Calculations on SnS (space group Pnma, #62) (uniaxial [001] strain of -2%) with SevenNet-l3i5 (machine-learned potential) (remark: without LO-TO splitting) yield a highest-frequency Γ mode without LO–TO splitting of 262 cm^-1.

With r2SCAN, we obtain for Y3Al2BN6 (space group P3m1, #156) (fixed In3Al2BN6 cell) a calculated energy gap of 2.44 eV.

With PBEsol, we obtain for NbV4MoC6 (space group P-6m2, #187) an atomic volume of 9.7 A^3/atom.

Calculations on an ultrathin sheet of GeSSe with PBEsol (remark: doubtful) yield a work function Φ of 5.90 eV.